Simulation summary

RbNaPdF6 (P312); r²SCAN; number of electrons in occupied 4p states per Rb atom: 6.0; normalized first moment of the occupied Rb 4p projected density of states about the VBM: -7.27 eV; number of electrons in occupied 4d states per Pd atom: 7.5; normalized first moment of the occupied Pd 4d projected density of states about the VBM: -3.11 eV; number of electrons in occupied 2p states per F atom: 5.6; normalized first moment of the occupied F 2p projected density of states about the VBM: -2.32 eV